Calculations on an isolated Cu adatom on Cu(100) with 0.25 ML of Ru substituted into the surface layer with transition-state theory on RPBE with PBEsol's prefactor (remark: not checked against measurements; the slab's magnetism may be an artefact; the added element's arrangement is assumed; the prefactor is assumed, and may be tenfold off) yield a per-path rate constant for adatom exchange with a surface atom at 25 °C of 26 s⁻¹, a per-path rate constant for adatom exchange with a surface atom at 100 °C of 4400 s⁻¹, a per-path rate constant for adatom exchange with a surface atom at 250 °C of 1.6e+06 s⁻¹ and a per-path rate constant for adatom exchange with a surface atom at 400 °C of 4.1e+07 s⁻¹. Calculations on a single Co adatom on a single pseudomorphic layer of Au on Ru(0001) with transition-state theory on r2SCAN+rVV10 (remark: not checked against measurements; a lower route may have been missed; the added element's arrangement is assumed; the prefactor is assumed, and may be tenfold off) yield a per-path rate constant for adatom exchange with a surface atom at 25 °C of 0.012 s⁻¹, a per-path rate constant for adatom exchange with a surface atom at 100 °C of 8.9 s⁻¹, a per-path rate constant for adatom exchange with a surface atom at 250 °C of 17000 s⁻¹ and a per-path rate constant for adatom exchange with a surface atom at 400 °C of 1.1e+06 s⁻¹. Calculations on a single Cu adatom on the Ta_0.75Sn_0.25 top layer of Ta(110) with transition-state theory on RPBE with r2SCAN+rVV10's prefactor (remark: not checked against measurements; the added element's arrangement is assumed; the prefactor is assumed, and may be tenfold off) yield a per-path rate constant for adatom exchange with a surface atom at 25 °C of 7.5e-06 s⁻¹, a per-path rate constant for adatom exchange with a surface atom at 100 °C of 0.024 s⁻¹, a per-path rate constant for adatom exchange with a surface atom at 250 °C of 240 s⁻¹ and a per-path rate constant for adatom exchange with a surface atom at 400 °C of 39000 s⁻¹. With transition-state theory on PBEsol with r2SCAN+rVV10's prefactor, we obtain for a single Mo adatom on the W_0.75Si_0.25 top layer of W(110) (remark: not checked against measurements; the added element's arrangement is assumed; the prefactor is assumed, and may be tenfold off) a per-path rate constant for adatom exchange with a surface atom at 25 °C of 120 s⁻¹, a per-path rate constant for adatom exchange with a surface atom at 100 °C of 17000 s⁻¹, a per-path rate constant for adatom exchange with a surface atom at 250 °C of 4.4e+06 s⁻¹ and a per-path rate constant for adatom exchange with a surface atom at 400 °C of 9.6e+07 s⁻¹. Calculations on a Co adatom on Ir(100) with transition-state theory on RPBE with r2SCAN+rVV10's prefactor (remark: the same calculation in r2SCAN+rVV10 missed its lab check on barriers; the prefactor is assumed, and may be tenfold off) yield a per-path rate constant for adatom exchange with a surface atom at 25 °C of 1.6e-07 s⁻¹, a per-path rate constant for adatom exchange with a surface atom at 100 °C of 0.0013 s⁻¹, a per-path rate constant for adatom exchange with a surface atom at 250 °C of 38 s⁻¹ and a per-path rate constant for adatom exchange with a surface atom at 400 °C of 12000 s⁻¹. Calculations on an isolated Mo adatom on Mo(211) with transition-state theory on PBEsol with r2SCAN+rVV10's prefactor (remark: the same calculation in r2SCAN+rVV10 missed its lab check on barriers; the prefactor is assumed, and may be tenfold off) yield a per-path rate constant for adatom exchange with a surface atom at 25 °C of 1.6e-08 s⁻¹, a per-path rate constant for adatom exchange with a surface atom at 100 °C of 0.00019 s⁻¹, a per-path rate constant for adatom exchange with a surface atom at 250 °C of 8.5 s⁻¹ and a per-path rate constant for adatom exchange with a surface atom at 400 °C of 3200 s⁻¹. With transition-state theory on RPBE, we obtain for a single Ru adatom on the Co_0.75Zn_0.25 top layer of Co(0001) (remark: not checked against measurements; the added element's arrangement is assumed; the prefactor is assumed, and may be tenfold off) a per-path rate constant for adatom exchange with a surface atom at 25 °C of 2.5e-11 s⁻¹, a per-path rate constant for adatom exchange with a surface atom at 100 °C of 1e-06 s⁻¹, a per-path rate constant for adatom exchange with a surface atom at 250 °C of 0.18 s⁻¹ and a per-path rate constant for adatom exchange with a surface atom at 400 °C of 140 s⁻¹. Calculations on a Cu adatom on Al(110) with transition-state theory on PBEsol with r2SCAN+rVV10's prefactor (remark: the same calculation in r2SCAN+rVV10 missed its lab check on barriers; the adatom is metastable, as it's lower once it enters or rearranges the surface; the prefactor is assumed, and may be tenfold off) yield a per-path rate constant for adatom exchange with a surface atom at 25 °C of 110000 s⁻¹, a per-path rate constant for adatom exchange with a surface atom at 100 °C of 3.5e+06 s⁻¹, a per-path rate constant for adatom exchange with a surface atom at 250 °C of 1.9e+08 s⁻¹ and a per-path rate constant for adatom exchange with a surface atom at 400 °C of 1.7e+09 s⁻¹. Calculations on a Co adatom on Rh(100) with transition-state theory on PBEsol with r2SCAN+rVV10's prefactor (remark: the same calculation in r2SCAN+rVV10 missed its lab check on barriers; the prefactor is assumed, and may be tenfold off) yield a per-path rate constant for adatom exchange with a surface atom at 25 °C of 5.8e-09 s⁻¹, a per-path rate constant for adatom exchange with a surface atom at 100 °C of 8.8e-05 s⁻¹, a per-path rate constant for adatom exchange with a surface atom at 250 °C of 5.2 s⁻¹ and a per-path rate constant for adatom exchange with a surface atom at 400 °C of 2300 s⁻¹.